First-principles data

ωB97M-V//ωB97X-D3(BJ) gives the gas-phase dissociation In(MeCp)Me2⁺ → InMe2 + MeCp⁺ (remark: not checked against measurements; a ground state's spin is unsure) a D(0 K) of 3.38 eV.
scalar-relativistic Hartree-Fock predicts that an isolated pair of neutral Br atoms (lowest electronic state found, classical scattering by the repulsive part of the potential, by centre-of-mass energy) (remark: not checked against measurements) has a diffusion cross section at 100 eV of 4.56 Å², a diffusion cross section at 300 eV of 2.75 Å², a diffusion cross section at 1000 eV of 1.46 Å² and a diffusion cross section at 3000 eV of 0.764 Å².
PBEsol gives rutile-type TiO2 with 2 substitutional Gd on the Ti sublattice and 1 vacancy on the O sublattice per 12-formula-unit cell (lowest in energy of the arrangements tried, cell shape and volume relaxed, space group P1) (remark: not checked against measurements; the rutile cell is partly reconstructed; the rutile cell can't hold a distortion that may lower it; 4f levels left out) a computed electronic band gap of 2.11 eV.
HISS gives N on O's site in amorphous InGaZnO4 (cooled at 270 K/ps) (at an O site originally bonded to Ga at 1.82 Å, In at 2.13 Å, In at 2.18 Å) (remark: a learned potential made the glass; not checked against measurements, and a related check on crystals missed; one site in one model) a (+/-) level's depth below the conduction band minimum of 1.07 eV and a (+/-) level relative to the valence band maximum of 2.12 eV.
optB88-vdW//r2SCAN+rVV10 predicts that the reaction O-H* + butanal → O-(butanal·H)* on amorphous MoO3 with 4.1 OH per nm² (a model of molybdenum's native oxide) (1.46 nm² cell) (remark: r2SCAN+rVV10 missed its lab check on barriers; from a constrained structure, not a true saddle; one patch of a glass that a learned potential made) has a reaction barrier from the adsorbed state of 0.51 eV and a transition-state energy relative to the separated reactants of -0.64 eV.
PBEsol ΔSCF on r2SCAN geometries predicts that a C self-interstitial adjacent to a substitutional Si dopant (C(i)–Si(C)) in cubic diamond (C) (charge -2, atom: Si with 5 C at 1.74 to 1.95 Å, part of the defect) (remark: such values missed their lab check; the frozen core may make Si's shifts 10 to 20% too large) has a Si 2p core-level binding energy shift relative to substitutional Si on the C site in charge state 0 of -2.45 eV.
harmonic transition-state theory on optB88-vdW//rev-vdW-DF2 gives the reaction Al(N(CH3)3)* → Al* + N(CH3)3* on Al-terminated Al3Ti(110) (remark: the same calculation in rev-vdW-DF2 missed its lab check on barriers) a log10(k_f/s⁻¹) at 200 °C of 8.7, a log10(k_f/s⁻¹) at 300 °C of 9.6, a log10(k_f/s⁻¹) at 400 °C of 10.2 and a log₁₀(k_−1/s⁻¹), reverse step, per site with θ = 1 for each reacting adsorbate, T = 300 °C of 7.9.
HISS + transition-state theory with r2SCAN prefactors gives interstitial H in amorphous In-Ga-Zn-O with an In:Ga:Zn atomic ratio of 1:1:2 (average over sites) (remark: a learned potential made the glass; not checked against measurements; in r2SCAN it would probably ionise first at some sites) an order of magnitude (log10) of the per-second rate of the lowest-barrier H hop among the metals at 100 °C, charge state -1 of 1.5, an order of magnitude (log10) of the per-second rate of the lowest-barrier H hop among the metals at 250 °C, charge state -1 of 4.9 and an order of magnitude (log10) of the per-second rate of the lowest-barrier H hop among the metals at 400 °C, charge state -1 of 6.7.
rev-vdW-DF2//r2SCAN+rVV10 predicts that the reaction O-H* + (O)2SiH(NMe2)* → (O)3SiH* + HNMe2 (later ligand exchange; following O-H* + SiH(NMe2)3 → O-SiH(NMe2)2* + HNMe2 and then O-H* + O-SiH(NMe2)2* → (O)2SiH(NMe2)* + HNMe2; the grafted Si is bonded to two O of the surface) on non-crystalline SiO2 with 4.1 surface OH per nm² (in-plane supercell area 1.45 nm²) (remark: not checked against measurements; one patch of a glass that a learned potential made) has a reaction energy including product desorption, at the best site found of 0.90 eV.
RPBE-D3//r2SCAN+rVV10 gives H2O2 on clean monoclinic ZrO2(-111) (associative (non-dissociative) adsorption at 0.75 nm⁻²) (remark: at best metastable, as a reacted form is lower in r2SCAN+rVV10) an adsorbate binding energy E_b (more negative = stronger binding) of -1.12 eV.
transition-state theory on r2SCAN-D4//PBE0-D3(BJ) gives the gas-phase reaction MnCp2 + NH3 → MnCp(NH2) + CpH (remark: not checked against measurements; the saddle lies below the separated products; a ground state's spin is unsure; the barrier from the reactants' complex may be much higher) a log10 of the pseudo-first-order rate constant in s⁻¹ at 100 Pa of co-reactant and 200 °C of -4.0, a log10 of the pseudo-first-order rate constant in s⁻¹ at 100 Pa of co-reactant and 300 °C of -3.0 and a log10 of the pseudo-first-order rate constant in s⁻¹ at 100 Pa of co-reactant and 400 °C of -2.2.
r2SCAN+rVV10 gives ZrCp(NMe2)3 adsorbed on hydroxylated monoclinic HfO2(-111), with 2.3 terminal OH and 2.3 bridging OH per nm² (associative (non-dissociative) adsorption at 0.76 nm⁻²) a surface deformation energy of 0.53 eV, an energy cost of distorting the adsorbate from its free geometry to its adsorbed geometry of 1.01 eV, an interaction energy (E_int) of the distorted fragments, adsorbate and surface of -3.11 eV and a nonlocal dispersion component of E_ads of -0.92 eV.
rev-vdW-DF2 predicts that the reaction Pt(acac)* → Pt(CH3C(O)CHC(CH2)O)* + H* on Si-terminated PtSi(011) (axes b < a < c) (acac: acetylacetonate) (remark: the barrier may be too low, as DFT didn't follow the whole path) has a C-H separation at the saddle point for the dissociating bond of 1.65 Å, an abs(ν_imag) at the TS, rigid slab of 879 cm⁻¹, a Bader charge on the adsorbate in the transition state (net) of -1.74 e and a ΔZPE‡ (forward) of -0.15 eV.
r2SCAN + T-matrix and Boltzmann transport predicts that Ti on Ga's site in zinc-blende GaP in F-43m (charge +1, no free-carrier scattering, 1e20 defects/cm³) (remark: this method missed its lab check on dopants that give free carriers; the defect's scattering is probably a little low) has a κ_L (300 K, boundary MFP 20 nm) of 6.72 W m-1 K-1, a κ_L (300 K, boundary MFP 100 nm) of 15.2 W m-1 K-1 and a κ_L (300 K, boundary MFP 1000 nm) of 30.2 W m-1 K-1.
ωB97M-V//ωB97X-D3(BJ) predicts that gaseous SiCpH (name: (cyclopentadienyl)hydridosilicon) has a Si 3p character of the vertically ionized orbital of 47 %, a Si 3s character of the vertically ionized orbital of 30 %, a H 1s character of the vertically ionized orbital of 15 %, a C 2p character of the vertically ionized orbital of 5 % and an RMS radius of the orbital vacated by vertical ionization of 1.7 Å.
LAK on r2SCAN geometries predicts that a Ga atom (bonded to 4 O; 3.50 Å from the defect) at an O vacancy holding one H (charge -1; as H on metal; the missing O was bonded to 4 In; nearest metals In at 1.9 Å, In at 2.0 Å, In at 2.3 Å, In at 2.3 Å and Ga at 3.5 Å) in amorphous indium gallium zinc oxide with an atomic ratio of In:Ga:Zn = 3:1:2 (remark: such values missed their lab check; a learned potential made the glass; metals trap two of the electrons, and in HSE06 such forms are almost never as stable as charge +1) has a C_Q(⁷¹Ga) of 11.9 MHz.
scalar-relativistic r2SCAN predicts that an isolated neutral Be–Co atom pair (lowest-energy electronic solution found) has a HOMO eigenvalue at an interatomic distance of 0.1 Å of -3.44 eV, a HOMO eigenvalue at an interatomic distance of 0.125 Å of -3.33 eV, a HOMO eigenvalue at an interatomic distance of 0.15 Å of -3.26 eV, a HOMO eigenvalue at an interatomic distance of 0.2 Å of -3.20 eV, a HOMO eigenvalue at an interatomic distance of 0.25 Å of -3.18 eV and a HOMO eigenvalue at an interatomic distance of 0.3 Å of -3.16 eV.
transition-state theory on ωB97M-V//PBE0-D3(BJ) predicts that the gas-phase reaction BMe3 + H2S → BMe2(SH) + CH4 (remark: not checked against measurements; the barrier from the reactants' complex may be much higher) has a log10 of the pseudo-first-order rate constant in s⁻¹ at 100 Pa of co-reactant and 200 °C of -9.1, a log10 of the pseudo-first-order rate constant in s⁻¹ at 100 Pa of co-reactant and 300 °C of -7.1 and a log10 of the pseudo-first-order rate constant in s⁻¹ at 100 Pa of co-reactant and 400 °C of -5.6.
a mean-field microkinetic model on rev-vdW-DF2 (worse than guessing on published processes) gives CoSi2-on-CoSi2(111) thermal ALD (Si termination, Co(iPr-amd)2 first, SiH2Cl2 second) (doses: 10 Pa for 2 s then 100 Pa for 10 s, with 5 s purges, iPr-amd: N,N'-diisopropylacetamidinate) (remark: this model missed its lab check; growth from the precursor alone may be false; the precursor already loosens a ligand as it lands; the model has no sink for the precursor's carbon, so any that stays limits growth; some by-products' volatility is assumed; saturation is unsure, as dense layers rebuild the surface; no growth of CoSi2, with solid C favoured; that may be false, as this functional puts deposition too far uphill; not yet steady) a net Co deposition per ALD cycle at 200 °C of 0.0062 atoms/nm² and a net Si deposition per ALD cycle at 200 °C of 0.027 atoms/nm².
r2SCAN on HSE06 geometries gives F on O's site next to a vacancy of Si in Si2N2O in Cmc21 (charge -1, spin 1, about C1 symmetry, nucleus: N with 2 Si at 1.64 to 1.65 Å, 3.1 Å from the atom with the most spin) a ¹⁴N nuclear quadrupole coupling constant of -1.91 MHz and an atomic spin population (Voronoi partitioning) of 0.200 electrons.
PBE0-D3(BJ)//ωB97X-D3(BJ) predicts that the gas-phase dissociative electron attachment e⁻ + SnCl3(NSi2H6) → SnCl3 + NSi2H6⁻ (remark: not checked against measurements) has a thermodynamic energy threshold E_thr at 0 K of 0.31 eV.
HSE06 on r2SCAN+rVV10 geometries gives Pca2_1 Hf0.5Zr0.5O2:(La,Al) with 3.12% La and 3.12% Al on the cation sublattice and 1.56% charge-compensating V_O on the O sublattice (zero external stress, random alloy modelled by one Hf15Zr15LaAlO63 SQS) (remark: not checked against measurements) a computed electronic band gap (counting any defect levels) of 5.07 eV.
ωB97X-D3(BJ) predicts that gaseous CH3CH2OSiH2OSiH2OSiH2OSiH2OH has a dipole moment μ of 2.37 D.
r2SCAN+rVV10 predicts that SiHMe3 adsorbed on Si(110), with one H on each top Si atom (associative (non-dissociative) adsorption at 0.80 nm⁻²) has a closest nonbonded H···H contact between adsorbate and surface of 2.40 Å.